Crystal & Case & Functional & Remark & Result \\
\hline
bare Ru(0001) & surface Ru atom (bonded to H and 9 Ru, and to Si of the adsorbate; 0.1 Å above the adsorbate-free surface's top heavy atom) beside reacted SiH2 (split into SiH (on Ru) and H (on Ru)), coverage 0.99 per nm² & RPBE ΔSCF on r2SCAN+rVV10 geometries & its lab check passed, but had no case like this; other products may be lower & Ru 3d5/2 BE (vs. E$_F$, one-point calibration to experiment) 279.66 eV; E$_B$(Ru 3d5/2) − E$_B$(substrate Ru 3d5/2) -0.33 eV \\
bare RuAl(110) & surface Ru atom (bonded to 6 Al and 4 Ru, and to F of the adsorbate; level with the adsorbate-free surface's top heavy atom) beside reacted XeF2 (split into Xe (on Ru), F (on Al) and F (on Al and Ru)), coverage 1.00 per nm² & PBEsol ΔSCF on r2SCAN+rVV10 geometries & its lab check passed, but had no case like this; its calibration, in a metal, may not carry over; other products may be lower & Ru 3d5/2 BE (vs. E$_F$, one-point calibration to experiment) 278.56 eV \\